Calculated properties

aluminium oxide (Al2O3), Al PKA, corundum lattice, 190-atom box at 0 K, 27.1 eV transferred to an atom with 6 bonds to O, knock-on direction roughly 3° from [0001], 46° from heading straight at a bonded atom, Al atom 2.6 Å ahead lying 0.1 Å off the initial line of flight, single simulation | r2SCAN molecular dynamics (remark: an atom ends near the limit at which its site counts as vacant) | number of surviving Al vacancies 0.00 | number of surviving O vacancies 0.00
a-HfO2 (6.7 OH/nm²), reaction O-H* + HfCl4 → O-HfCl3* + HCl at a full inhibitor layer of pyrrole (bound by pyrrole + OH* → C4H4N* + H2O; 3.3 per nm²), A = 1.19 nm², P = 10 Pa | transition-state theory on ωB97M-V//r2SCAN+rVV10 (remark: not checked against measurements; from a constrained structure, not a true saddle; one patch of a glass that a learned potential made; the true top may be higher; with estimated vibrations) | log10 of the forward rate constant from the adsorbed state (s⁻¹) at 250 °C 3.4
amorphous In-Ga-Zn oxide (In:Ga:Zn = 1:3:6), Ga atom (neighbours O at 1.82, 1.82 and 1.82 Å; nearest metal Zn at 2.97 Å; 1.83 Å from the defect) with the most spin in its sphere at an O vacancy (charge +1; the missing O was bonded to 1 Ga and 3 Zn; nearest metals Ga at 1.8 Å, Zn at 1.9 Å, Zn at 2.3 Å, Zn at 2.7 Å and Zn at 3.0 Å) | r2SCAN (remark: a learned potential made the glass; this form is never the stable one in HSE06) | s-channel spin population in the atom's projector augmented-wave sphere 0.056 electrons | p spin population ρp inside the atom's PAW sphere 0.084 electrons | d spin density integrated over the atom's PAW sphere 0.012 electrons
tetragonal Al2Ga2Ca (I4/mmm), r²SCAN geometry | r2SCAN+SOC | ρλ along the a axis at constant λ 15.5 ×10⁻¹⁶ Ω m² | ρ₀λ product along c (constant mean free path approximation) 32.4 ×10⁻¹⁶ Ω m² | ρ0λ from the directionally averaged conductivity in the constant-mean-free-path approximation 18.7 ×10⁻¹⁶ Ω m²
a-InGaZnO4 with interstitial Cl, at a site where it rests at charge -1 as a chloride ion, with Cl bonded to Ga at 2.50 Å, In at 2.66 Å, Zn at 2.77 Å, In at 2.96 Å, Fermi level at the conduction band minimum, against ½Cl2 | DD-PBE0 (remark: a learned potential made the glass; not checked against measurements; one site in one model) | formation energy at charge -1 -1.20 eV
HN(CH3)2 adsorbed on Si/Ti-terminated Ti5Si3(0001) | rev-vdW-DF2 (remark: the program warned about an electronic state) | change in zero-point energy upon adsorption 0.07 eV | total net Bader charge summed over the adsorbate atoms 0.00 e | ΔΦ_ads at an area of 1.44 nm² per adsorbate -0.66 eV | top harmonic vibrational frequency of the adsorbed species 3309 1/cm
Zr-doped monoclinic HfO2 (P21/c, 75% of cation sites) with the dopants successively filling adjacent cation planes perpendicular to the a axis of the polar phase, Zr24Hf8O64 periodic cell, no epitaxial constraint, relaxed lattice | HSE06 | direction-averaged clamped-strain static permittivity 18.7 | lowest principal clamped static permittivity ε^S 15.7 | median principal value of the static relative permittivity tensor, constant strain 19.3 | largest principal static dielectric constant at fixed strain 21.0
gas-phase reaction TaF4(OH) → TaF3(OH) + F | a collision-limit estimate on CCSD(T)//PBE0-D3(BJ) (remark: not checked against measurements) | log10 k∞ (s⁻¹), upper bound, 200 °C -47.1 | log10 k∞ (s⁻¹), upper bound, 300 °C -35.8 | log10 k∞ (s⁻¹), upper bound, 400 °C -27.9
monoclinic CuAgO2 (C2/m), r2SCAN-relaxed structure, b < c < a | r2SCAN + Boltzmann transport with a constant relaxation time (remark: this method missed its lab check on Hall coefficients for a constant mean free path; its Fermi surface is small, so slight doping could change this greatly; it has a gap, or nearly one, in some functional, so may be no metal; the lattice has imaginary phonons at 295 K in one or more functionals; so anisotropic that a polycrystal's value can lie far from the mean) | direction-averaged ordinary low-field Hall coefficient RH at 295 K (negative for electrons) -29.6 ×10⁻¹⁰ m³/C
La3RuI3 (P21/m), r2SCAN structure, axes b < a < c | r2SCAN+SOC (remark: without dispersion, so weakly bound layers or chains may lie too far apart; its Fermi surface is small, so slight doping could change this greatly; it has a gap, or nearly one, in some functional, so may be no metal) | average carrier speed at the Fermi level 2.85 ×10⁵ m/s
hydroxylated monoclinic ZrO2(-111) with 4.5 bridging OH nm⁻², reaction O-H* + Hf(NMe2)4 → O-Hf(NMe2)3* + HNMe2 (Hf(NMe2)4 = tetrakis(dimethylamido)hafnium), 1.33 nm² surface unit cell | optB88-vdW//r2SCAN+rVV10 (remark: r2SCAN+rVV10 missed its lab check on barriers) | transition-state energy relative to the separated reactants -2.22 eV
4H-carborundum, B_i center | HSE06 (remark: a lower state may be missing; this method missed its lab check on levels) | spectral width of the emission at T = 300 K (e⁻ capture, initial q = +2) 0.46 eV
indium gallium oxide (amorphous, 1 In per 1 Ga), O atom (bonded to 3 In and 1 Ga; 2.68 Å from the defect) at interstitial H (charge +1; as a hydroxyl; nearest metals Ga at 2.3 Å, Ga at 2.3 Å, Ga at 2.5 Å, Ga at 2.9 Å and In at 3.2 Å) | r2SCAN (remark: not checked against measurements; a learned potential made the glass; without the cell's charged background, about 0.2 eV higher per unit of positive charge; with the core hole its sign may differ) | O 1s binding energy shift without final-state effects, relative to the O average in the defect-free film 0.01 eV | defect-induced initial-state shift in the O 1s binding energy of the same atom 0.08 eV
the gas-phase dissociative electron attachment e⁻ + MoCp2Br2 → MoCpBr2 + Cp⁻ | PBE0-D3(BJ)//ωB97X-D3(BJ) (remark: not checked against measurements) | minimum energy thermochemically required for the reaction at 0 K 0.82 eV
O atom adsorbed on the Ru(10-15) surface | rev-vdW-DF2 | closest O(ads)–Ru(surf) contact 1.89 Å
SiH4 adsorbed on bare Cu(111), coverage 1.14 per nm², intact | rev-vdW-DF2 (remark: the same calculation in r2SCAN+rVV10 missed its lab check) | ΔE_ads (negative means binding) -0.28 eV